DFT results

Q: What does r2SCAN give for SrLa2Pt3Bi4 (I-42d, #122)?
A: The cell volume per atom is 27.1 Å³/atom.

Q: What does HSEsol give for sodium diselenide (P63/mmc, #194)?
A: The cell volume per atom is 24.8 Å³/atom.

Task: estimate the HSE06 result for K2AgBi (Cmcm, #63).
Answer: calculated band-gap energy 1.37 eV

Task: estimate the r2SCAN result for Be4Cl3F5 (P1).
Answer: formation energy per atom -2.78 eV per atom

Task: estimate the r²SCAN+rVV10 result for Cs2WSe4 (Pnma).
Answer: shear modulus G 9 GPa and E-modulus 22 GPa

Task: estimate the r²SCAN+rVV10 result for BaGdTe2I (Pnma, #62).
Answer: net spin moment 0.00 μB per atom

Q: What does HSE06 give for Be11SiB2C4 (P3m1, #156)?
A: The calculated band-gap energy is 0.15 eV.

Task: estimate the r²SCAN+U result for NiCoPt2O6 (R3, #146).
Answer: maximum local moment m_max 2.56 μB, μ0M 0.00 T and lowest energy among non-FM spin configurations, referenced to FM -4 meV per magnetic atom